Simulation summary

aqueous Si-O scission with F⁻ as the etching species (Si(OSiH₃)(OH)₂-OH cluster for SiO₂), 3 further explicit waters, etchant at 1 mol/L, an alternative to the lowest path found, associative path | ωB97M-V/SMD//B3LYP-D4 (remark: this method missed its lab check) | free energy of activation ΔG_act (25 °C, max. rise from reactants or any prior minimum): 86.2 kJ mol⁻¹
the gas-phase ion-pair formation e⁻ + GeH2(NHMe2) → GeH(NHMe2)⁺ + H⁻ + e⁻ | B2GP-PLYP-D3(BJ)//ωB97X-D3(BJ) (remark: not checked against measurements) | thermochemical threshold at 0 K: 8.45 eV
Ni(iPr-dad)2/purge/SiH₂I₂/purge thermal ALD sequence for NiSi₂ on NiSi₂(111) (Si termination), doses: 10 Pa for 2 s then 100 Pa for 10 s, with 5 s purges, iPr-dad: 1,4-diisopropyl-1,4-diazabutadiene | a mean-field microkinetic model on optB88-vdW//rev-vdW-DF2 (worse than guessing on published processes) (remark: this model missed its lab check; growth from the precursor alone may be false; the model has no sink for the precursor's carbon, so any that stays limits growth; some by-products' volatility is assumed; no growth of NiSi2, with solid Si3N4 favoured; that may be false, as this functional puts deposition too far uphill; not yet steady) | net Ni deposition per ALD cycle at 100 °C: 0.00 atoms/nm² | net Si deposition per ALD cycle at 100 °C: 0.00 atoms/nm² | net Ni deposition per ALD cycle at 200 °C: 0.00 atoms/nm² | net Si deposition per ALD cycle at 200 °C: 0.00 atoms/nm²
amorphous In₂O₃ (a-In₂O₃), In atom (bonded to 5 O; 3.20 Å from the defect) at interstitial H (charge -1; as a hydroxyl; nearest metals In at 2.9 Å, In at 2.9 Å, In at 2.9 Å, In at 3.0 Å and In at 3.0 Å) | DFT (r2SCAN) (remark: such values missed their lab check, which had only other elements; a learned potential made the glass; it may ionize in a larger cell; metals trap two of the electrons, and in HSE06 such forms are almost never as stable as charge +1; includes a lasting rearrangement of the glass) | ¹¹⁵In quadrupolar coupling constant C_Q: -139 MHz | η (EFG): 0.55
the gas-phase ion-pair formation e⁻ + BCl2(StBu) → BCl(StBu)⁺ + Cl⁻ + e⁻ | ωB97M-V//ωB97X-D3(BJ) (remark: not checked against measurements) | thermochemical threshold at 0 K: 7.78 eV
aqueous ligand substitution [Ru(H₂O)₆]³⁺ + C₃H₁₀N₂ → [Ru(C₃H₁₀N₂)(H₂O)₄]³⁺ + 2 H₂O, ligand, in any protonation state: 1,3-diaminopropane | PBE0-D3(BJ)/SMD//B3LYP-D4 with 12 explicit outer waters (remark: the same calculation in ωB97M-V/SMD missed its lab check; the method's mean absolute error on like measurements is 2.2 log units) | log₁₀ K_bind (25 °C): 23.2
initially bare cubic TaN(100), after replacing 10.4 N per nm² by O, removal of one surface atom as Ta(g), 0.77 nm² cell | r2SCAN+rVV10 (remark: not checked against measurements; a rebuilt layer, which a real surface needn't reach; an upper bound; the starting surface has a lower form) | E_removal (easiest site found, any ligands from the surface): 11.51 eV
S substituting for Mo at the coincidence interface of tetragonal MoSi2(110) with N-terminated wurtzite AlN(000-1), most stable site, one solute atom per 0.71 nm², matched at 4:9 surface cells, rotated by 0.1°, AlN strained by -2.8% and -3.1% | DFT (r2SCAN) (remark: an idealized interface, with no sites tried inside the AlN) | nearest Si neighbor distance of the S solute: 2.22 angstrom | nearest Mo neighbor distance of the S solute: 2.47 angstrom | nearest N neighbor distance of the S solute: 2.76 angstrom | nearest Al neighbor distance of the S solute: 2.99 angstrom | Bader charge of solute S: -1.13 e | S solute Voronoi volume: 17.3 Å3
a single Ru adatom on Cu(111) with Mg in a quarter of its top layer | RPBE (remark: the same calculation in r2SCAN+rVV10 missed its lab check on metal adatoms; functionals disagree on its spin; the added element's arrangement is assumed) | E_b of the adatom relative to the free atom (negative = bound): -3.581 eV
hydroxylated monoclinic ZrO₂ (1̄11) surface with a bridging OH density of 4.5 nm⁻², reaction [C2H3O2]* + MoCl5 → Cl* + [C2H3O2]MoCl4* at a full inhibitor layer of acetic acid (bound by AcOH + OH* → C2H3O2* + H2O; 4.5 per nm²), less one molecule per cell,, 1.33 nm² cell | optB88-vdW//r2SCAN+rVV10 (remark: not checked against measurements; in the adsorbed product the ligand only bridges to the surface) | reaction energy from the separated reactants to the adsorbed products: -1.21 eV
4H-SiC, Vac(C)-F(C), 4H polytype, charge +2, spin 1/2, on the quasi-cubic site of C and the quasi-cubic site of C, about C1 symmetry, nucleus: Si with 2 C at 2.01 to 2.04 Å and 3 Si at 2.35 to 2.65 Å, 2.65 Å from the atom with the most spin | PBEsol on HSE06 geometries | atomic spin population (Voronoi partitioning): 0.114 electrons
isolated Al⁰–Sb⁰ atom pair, lowest electronic state found, classical scattering by the repulsive part of the potential, Al striking Sb at rest, by laboratory energy | scalar-relativistic r2SCAN (remark: not checked against measurements) | elastic stopping cross section at 122 eV: 140 eV Å² | elastic stopping cross section at 366 eV: 254 eV Å² | elastic stopping cross section at 1222 eV: 434 eV Å²
otherwise H-terminated Si(110), reaction SnH3* → SnH* + H2(g) (elimination from an adsorbed fragment; the group's H leaves with one of its own H atoms) at two bonded surface atoms (Ge-SnH3 and Ge-H), 1.25 nm² cell | transition-state theory on ωB97M-V//r2SCAN+rVV10 with a CCSD(T) cluster correction (remark: not checked against measurements; a higher saddle may lie on the way; the surface rearranged as it relaxed) | log10(k/s⁻¹) at 400 °C: 2.2 | log10(k/s⁻¹) at 600 °C: 4.7 | log10(k/s⁻¹) at 800 °C: 6.3 | log10(k/s⁻¹) at 1000 °C: 7.4
amorphous indium gallium zinc oxide with an atomic ratio of In:Ga:Zn = 2:1:3, In atom (neighbours O at 2.11, 2.13, 2.16 and 2.18 Å; nearest metal Zn at 3.03 Å; 5.76 Å from the defect) at an O vacancy (charge +1; the missing O was bonded to 2 In, 1 Ga and 1 Zn; nearest metals In at 2.4 Å, In at 2.4 Å, Zn at 2.5 Å, Ga at 2.7 Å and Ga at 3.2 Å) | DFT (r2SCAN) (remark: a learned potential made the glass; it may ionize in a larger cell; this form is never the stable one in HSE06) | spin-up minus spin-down s-electron count in the atomic PAW sphere: 0.054 electrons | p-projected spin density integrated over the atomic PAW sphere: 0.042 electrons | d-orbital spin population in the atom's PAW sphere: 0.011 electrons
the second intermediate in the aqueous cleavage of the Si-N bond of Si(NH2)F2-NHSiH3 (a cluster model of silicon nitride) by H3PO4, 3 further explicit waters, etchant at 1 mol/L, associative path; at this point: adduct | B3LYP-D4/C-PCM | Si–N distance to the leaving group: 1.821 angstrom
antipolar Pbca ZrO₂ co-doped with 3.12% Al and 3.12% Ga on the cation sublattice and charge-compensated by 1.56% vacancies on the O sublattice, stress-free, one quasi-random Zr30AlGaO63 cell | DFT (r2SCAN) (remark: not checked against measurements) | energy difference from the polar Pca2_1 phase, E − E(Pca2_1): 8.4 meV per formula unit
zincblende BAs, Oᵢ defect, neutral | DFT (r2SCAN) | shortest O–B interatomic distance: 1.38 angstrom | shortest O–As interatomic distance: 1.72 angstrom | separation of oxygen from its 2nd nearest neighbouring arsenic atom: 2.40 angstrom | oxygen–boron separation for the 2nd to 3rd closest neighbouring boron atoms: 2.67 angstrom
Si₄O₅N₂ on (001)-oriented Si, Si dangling bond (backed by three Si, a centre of the Pb family) near the interface, 0.9 Å into the Si from interface 1, total charge 0, reaction: Si-H + H′2 → Si-H′ + HH′ | HISS + transition-state theory with a kT/h prefactor (remark: one path at one site in one model; the same calculation in HSE06 missed its lab check) | log10 of the ZPE-corrected forward rate constant in s⁻¹ at 125 °C: -13.8 | log10 of the ZPE-corrected forward rate constant in s⁻¹ at 400 °C: -2.7 | base-10 logarithm of the reverse rate constant (s⁻¹) including zero-point energy at 125 °C: -12.3 | base-10 logarithm of the reverse rate constant (s⁻¹) including zero-point energy at 400 °C: -1.8
bare Ru(0001) slab, reaction [C4H9S]* + Ru(tmm)(CO)3 → [C4H9S]Ru(tmm)(CO)2* + CO (Ru(tmm)(CO)3 = tricarbonyl(trimethylenemethane)ruthenium) at a full inhibitor layer of butanethiol (bound by BuSH → C4H9S* + ½ H2; 5.7 per nm²), less one molecule per cell,, 1.57 nm² cell, gas at 10 Pa | transition-state theory on optB88-vdW//r2SCAN+rVV10 (remark: not checked against measurements; from a constrained structure, not a true saddle; other bonds change too; the true top may be higher; with estimated vibrations) | log10(r_net / s⁻¹) per site at 150 °C, competing reactions neglected: -16.7 | log10(r_net / s⁻¹) per site at 250 °C, competing reactions neglected: -13.8 | log10(r_net / s⁻¹) per site at 350 °C, competing reactions neglected: -11.7
AlN (wurtzite), B content 8.33% of cation sites, (0001) film at +1% biaxial strain, one quasi-random Al44B4N48 cell, single domain | r2SCAN+rVV10 (remark: this method missed its lab check) | effective d33 of a film clamped by its substrate, along the film normal: 4.42 pm/V
nitrogen substituting for oxygen in amorphous indium gallium zinc oxide (In:Ga:Zn = 5:1:6), at an O site originally bonded to Zn at 1.91 Å, Zn at 1.93 Å, Zn at 1.94 Å, Zn at 1.98 Å | HISS (remark: a learned potential made the glass; not checked against measurements, and a related check on crystals missed; one site in one model) | O-vacancy filling reaction energy vs. ½N₂ (q_empty = 0, q_filled = -1, E_F at CBM, favorable below zero): 0.08 eV | O-vacancy filling reaction energy vs. ½N₂ (q_empty = +2, q_filled = -1, E_F at CBM, favorable below zero): -0.97 eV
indium gallium zinc oxide InGaZnO₄ (space group P2/m, no. 10), Fᵢ-W(In), with its cations ordered, in its lowest form at each charge | DD-r2SCAN (remark: not checked against measurements) | double donor level (2+/+) above E_v: 2.73 eV | pressure derivative of the (+2/+1) level position above the valence-band maximum: -20 meV/GPa | pressure coefficient of the (+2/+1) transition level relative to the conduction band, as depth below the CBM: 43 meV/GPa
gas-phase reaction CH3CH(OH)CH2NCH2 → CH3CHOH + CH2NCH2 | a collision-limit estimate on ωB97M-V//PBE0-D3(BJ) with Lindemann falloff (remark: not checked against measurements) | log10(k_max / s⁻¹) at 300 °C in 100 Pa N₂, with k_max an upper bound on the rate constant: -8.5
isolated Ti⁰–Cu⁰ atom pair, lowest electronic state found, classical scattering by the repulsive part of the potential, by centre-of-mass energy | scalar-relativistic r2SCAN (remark: not checked against measurements) | σ_m at 100 eV: 3.18 Å² | σ_m at 300 eV: 1.93 Å² | σ_m at 1000 eV: 1.03 Å² | σ_m at 3000 eV: 0.531 Å²